Computed values

Ba$_{3}$NiNb$_{2}$O$_{9}$ [P-3m1, No. 164] / HSE06 / theoretical band gap E$_{g}$ 4.26 eV
Ca$_{2}$TaO$_{3}$ [Immm, No. 71], 8 GPa / mBEEF / theoretical band gap E$_{g}$ 0.00 eV
Cu$_{4}$Sb$_{4}$Se$_{3}$STe$_{4}$ [Pm, No. 6], (001) plane strained biaxially by -3%, remaining dimensions unchanged / optB88-vdW / theoretical direct gap E$_{g}$,dir 0.589 eV
La$_{2}$Sc$_{4}$P$_{2}$S [Cm, No. 8] / r2SCAN / atomic volume 23.2 Å^3/atom
LuCuO$_{3}$ [Pm-3m, No. 221], cell parameters taken from LaCuO$_{3}$ / TM / electronic density of states near the Fermi level (within about 0.2 eV) 0.221 states/eV per atom
SrCa$_{3}$Po$_{4}$ [Pm-3m, No. 221], +1% biaxial strain parallel to (110) / r2SCAN / atomic volume 36.9 Å^3/atom
NaCuZrSe$_{3}$ [Cmcm, No. 63] / r2SCAN (remark: doubtful) / electron band mass 0.48 m₀
SnSiC2 [R3m] / HSE06 / theoretical band gap E$_{g}$ 0.00 eV